Calculated properties

DFT (PBE) gives the (0 1 0) surface plane of Pt2GeSi (Pmc2_1, #26) (12.2 Å film) an avg. NN distance r_NN of 2.420 Å, a slab thickness between the outermost nuclei of 10.69 Å and a shortest interatomic distance d_min of 2.341 Å.